Calculated properties

PBEsol run on Ca2CuAgCoO2S2 (space group I-4m2) (remark: doubtful) finished: highest spin magnetic moment among all atomic sites = 1.576 Bohr magnetons